rev-vdW-DF2 run on Si in place of one Ti atom 1.8 Å below the Si-terminated C54-TiSi2(111) surface, axes a < b < c, Si relaxes off the site (remark: this method missed its lab check on pure metals; the clean surface is partly reconstructed) finished: substitution energy (Si taken from solid Si, Ti returned to solid Ti) = 3.54 eV, segregation energy (from the like site 4.7 Å deep, negative if this site is favored) = -0.51 eV
rev-vdW-DF2 run on AlH2Cl(a) → AlHCl(a) + H(a) on the Al-terminated (110) face of Al3Ta (remark: this method missed its lab check; the top lies below the separated reactants or products) finished: activation barrier from the adsorbed reactant = 0.54 eV, energy of the transition state relative to the gas-phase reactant = -1.57 eV
ωB97M-V/C-PCM//B3LYP-D4 run on aqueous oxidation of the Ge-Ge bond of GeH2(GeH3)-GeH3 (a cluster model of germanium) by H2O2 with HCl, 3 additional explicit water molecules, 1 M preassociated etchant, single-step oxidation (remark: this method missed its lab check; probably too high, as this functional overestimates saddles with a long O-O bond) finished: Gibbs energy of the transition state relative to the separated reactants (2 Ge-O bonds form, Ge-Ge breaks, O-O breaks and H transfer, 25 °C) = 161.4 kJ/mol
r²SCAN + Boltzmann transport with a constant mean free path run on Heusler Cu2TiIn [Fm-3m], r2SCAN structure (remark: this method missed its lab check) finished: ordinary weak-field Hall coefficient at 295 K (negative if electron-like) = -2.25 ×10⁻¹⁰ m³/C